ZnCr3(SO4)6 in R3
functional: r2SCAN+U
average volume per atom: 12.5 Å³/atom

Al3Sc5 in C2/m, monoclinic, (111) slab
functional: r2SCAN
specific surface energy: 1.39 J m-2

Sc3KSe4 in R-3m, rhombohedral, spin-orbit: if heavy
functional: linear response in r2SCAN
electron-phonon mass enhancement parameter λ: 0.72

SmNi2Ge2 in I4/mmm
functional: r2SCAN
average volume per atom: 16.3 Å³/atom

Sn2Be2As3P in C2, monoclinic, (30-1) slab
functional: r2SCAN
specific surface energy: 0.91 J m-2

CuPmOSe in P4/nmm, tetragonal
functional: r2SCAN
K0: 88 GPa

TaBa2TlO6 in Fm-3m, cubic, (331) slab
functional: r2SCAN
remark: may be polar
specific surface energy: 1.13 J m-2

CoCu2YBa2O7 in Ima2, orthorhombic, (611) slab
functional: r2SCAN
specific surface energy: 0.93 J m-2

Al4Sb3As in I-42m, tetragonal, temperature: 300
functional: r2SCAN
lattice thermal conductivity κL in the c direction at room temperature from the phonon BTE with the r2SCAN functional: 38.10 W/m·K

WZn2O4 in C2/c, monoclinic
functional: r2SCAN
G-modulus: 45 GPa
modulus of elasticity: 116 GPa

HgY in Pm-3m, cubic
functional: revTPSS
magnetization M: 0.00 Bohr magnetons per atom

Ga4Co5Mn in R-3m, rhombohedral
functional: r2SCAN
remark: the magnetic order is undecided
magnetization M: 0.00 Bohr magnetons per atom